Relaxed structures from a DFT study of the aqueous equilibrium [Pt(CH3N5)(OH)(H2O)2]⁺ + CH2N5⁻ ⇌ [Pt(CH2N5)2(H2O)2] + H2O; ligand, in any protonation state: 5-aminotetrazolate

They can include metastable forms and fragments. Learned potentials proposed many of the starting structures.

A dissolved species (2 C, 8 H, 10 N, 2 O and 1 Pt atoms, singlet), relaxed in B3LYP-D4 in a continuum of water:
23
pbc="F F F"
Pt 0.246 0.432 0
N 0.945 -1.189 3.086
C 1.399 0.076 2.875
N 1.215 0.773 1.736
N 1.881 1.943 1.895
N 2.424 1.947 3.067
N 2.149 0.801 3.718
H 0.199 -1.481 2.448
H 0.863 -1.48 4.056
N -1.546 -2.04 -1.692
C -1.341 -0.877 -2.301
N -0.679 0.184 -1.797
N -0.672 1.153 -2.744
N -1.281 0.754 -3.789
N -1.71 -0.505 -3.544
H -1.338 -2.039 -0.678
H -2.164 -2.729 -2.109
O -0.758 -1.129 0.773
O 1.379 2.032 -0.749
H -1.567 -0.758 1.162
H 1.742 2.475 0.059
H 0.846 2.69 -1.229
H -2.233 -1.034 -4.243

A dissolved species (2 C, 8 H, 10 N, 2 O and 1 Pt atoms, singlet), relaxed in B3LYP-D4 in a continuum of water:
23
pbc="F F F"
Pt 0 0 0
N 0.427 -2.762 -2.044
C 0.46 -1.559 -2.604
N 0.311 -0.377 -1.969
N 0.434 0.604 -2.895
N 0.65 0.104 -4.046
N 0.672 -1.24 -3.898
H 0.077 -2.782 -1.065
H 0.435 -3.591 -2.63
N -0.427 2.762 2.045
C -0.46 1.559 2.604
N -0.312 0.377 1.969
N -0.435 -0.604 2.894
N -0.65 -0.104 4.046
N -0.671 1.239 3.899
H -0.434 3.591 2.631
H -0.076 2.782 1.066
O 0.611 1.929 -0.284
O -0.612 -1.929 0.283
H 0.544 2.119 -1.231
H -0.545 -2.119 1.231
H 0.825 -1.86 -4.694
H -0.824 1.86 4.695

A dissolved species (2 C, 8 H, 10 N, 2 O and 1 Pt atoms, singlet), relaxed in B3LYP-D4 in a continuum of water:
23
pbc="F F F"
Pt 0.308 0.977 0.744
N 0.19 0.408 -2.87
C 1.202 1.094 -2.274
N 1.346 1.307 -0.947
N 2.445 2.1 -0.811
N 2.921 2.34 -1.984
N 2.188 1.729 -2.926
H -0.174 -0.38 -2.322
H 0.356 0.195 -3.85
N -2.145 -3.633 1.321
C -1.493 -2.608 0.696
N -1.077 -2.643 -0.589
N -0.439 -1.497 -0.788
N -0.471 -0.807 0.316
N -1.125 -1.466 1.288
H -2.665 -3.385 2.159
H -2.631 -4.281 0.707
O 1.084 2.82 1.328
O -0.65 0.746 2.579
H 1.891 2.934 0.761
H 1.386 2.822 2.255
H -1.374 1.386 2.702
H -1.071 -0.157 2.505

A dissolved species (2 C, 8 H, 10 N, 2 O and 1 Pt atoms, singlet), relaxed in B3LYP-D4 in a continuum of water:
23
pbc="F F F"
Pt 0.207 0.451 0.003
N 0.681 -0.979 3.249
C 1.367 0.139 2.892
N 1.219 0.791 1.72
N 2.032 1.874 1.787
N 2.634 1.866 2.93
N 2.249 0.801 3.656
H 1.102 -1.558 3.969
H 0.198 -1.45 2.48
N -1.449 -2.086 -1.723
C -1.347 -0.892 -2.298
N -0.75 0.199 -1.776
N -0.839 1.195 -2.69
N -1.447 0.785 -3.732
N -1.776 -0.51 -3.518
H -1.221 -2.098 -0.714
H -2.027 -2.804 -2.149
O -0.691 -1.184 0.75
O 1.253 2.11 -0.746
H -1.521 -0.88 1.151
H 1.734 2.464 0.048
H 0.67 2.818 -1.07
H -2.279 -1.053 -4.221

A dissolved species with 12 outer waters (2 C, 32 H, 10 N, 14 O and 1 Pt atoms, singlet), relaxed in B3LYP-D4 in a continuum of water:
59
pbc="F F F"
Pt -0.842 -1.438 -0.886
N -0.628 -2.258 2.512
C 0.479 -1.804 1.889
N 0.551 -1.479 0.579
N 1.833 -1.123 0.345
N 2.494 -1.222 1.446
N 1.694 -1.636 2.441
H -0.627 -2.232 3.527
H -1.504 -2.044 2.013
N -4.021 -2.656 -1.376
C -3.477 -1.943 -2.364
N -2.249 -1.383 -2.363
N -2.087 -0.775 -3.562
N -3.123 -0.94 -4.287
N -4.005 -1.663 -3.571
H -3.593 -2.47 -0.453
H -5.008 -2.887 -1.435
O -2.327 -1.509 0.463
O 0.739 -1.517 -2.255
H -2.713 -0.61 0.537
H 1.575 -1.414 -1.761
H 0.726 -0.771 -2.952
H -4.949 -1.92 -3.96
O -3.393 1.137 0.726
H -2.6 1.544 0.303
H -4.121 1.312 0.111
O 1.325 1.117 3.649
H 2.252 1.443 3.774
H 1.428 0.166 3.465
O 2.857 4.308 2.277
H 2.171 3.75 1.839
H 3.397 4.657 1.551
O 3.886 2.129 3.719
H 4.283 1.494 3.076
H 3.654 2.926 3.191
O -6.464 -2.348 -4.541
H -7.059 -1.588 -4.646
H -6.443 -2.768 -5.416
O -1.019 1.897 -0.477
H -0.892 0.947 -0.682
H -0.341 2.087 0.222
O 1.062 2.442 1.231
H 1.102 1.894 2.053
H 1.72 2.05 0.613
O 0.869 2.547 -2.49
H 0.109 2.465 -1.873
H 1.618 2.199 -1.958
O 0.484 0.335 -4.031
H 0.595 1.186 -3.531
H -0.482 0.159 -4.041
O 2.829 -2.143 4.964
H 2.407 -1.965 4.086
H 2.823 -1.285 5.413
O 4.868 0.18 1.993
H 5.192 0.536 1.152
H 4.071 -0.356 1.754
O 2.709 1.371 -0.752
H 3.674 1.435 -0.69
H 2.491 0.432 -0.565

A dissolved species with 12 outer waters (2 C, 32 H, 10 N, 14 O and 1 Pt atoms, singlet), relaxed in B3LYP-D4 in a continuum of water:
59
pbc="F F F"
Pt 1.046 0.362 0.621
N 0.566 -0.035 -2.805
C 1.843 0.058 -2.313
N 2.174 0.214 -1.016
N 3.518 0.36 -0.969
N 3.97 0.298 -2.176
N 2.958 0.108 -3.046
H -0.096 -0.516 -2.195
H 0.511 -0.371 -3.777
N -2.605 -3.199 -0.81
C -1.428 -2.665 -0.379
N -0.412 -3.383 0.15
N 0.518 -2.5 0.503
N 0.077 -1.316 0.202
N -1.142 -1.357 -0.363
H -3.16 -2.618 -1.433
H -2.582 -4.184 -1.061
O 2.063 2.119 1.078
O -0.103 0.586 2.328
H 3.016 2.036 0.895
H 1.955 2.365 2.058
H -0.888 1.203 2.119
H -0.522 -0.269 2.652
O -1.161 4.615 1.404
H -0.488 4.445 0.694
H -0.65 4.924 2.167
O -3.117 0.637 3.999
H -2.559 -0.155 3.877
H -2.86 1.216 3.251
O 3.11 -0.303 -5.76
H 3.69 -1.063 -5.921
H 3.137 -0.156 -4.771
O 0.082 -3.665 4.002
H -0.037 -4.352 3.298
H 1.026 -3.445 3.981
O -0.751 2.446 -2.357
H -0.252 1.64 -2.641
H -1.048 2.873 -3.175
O -2.563 1.078 -0.7
H -2 1.602 -1.312
H -2.097 0.211 -0.62
O 1.446 2.551 3.552
H 0.84 1.782 3.5
H 2.109 2.316 4.22
O -2.126 2.091 1.774
H -1.81 3.026 1.677
H -2.344 1.775 0.857
O 0.651 4.009 -0.545
H 0.176 3.459 -1.211
H 1.21 3.376 -0.054
O -1.392 -1.549 3.192
H -1.923 -1.907 2.464
H -0.839 -2.314 3.509
O 0.446 -0.976 -5.623
H -0.056 -0.376 -6.195
H 1.395 -0.752 -5.789
O -0.413 -5.455 1.982
H 0.298 -6.086 1.791
H -0.408 -4.817 1.22
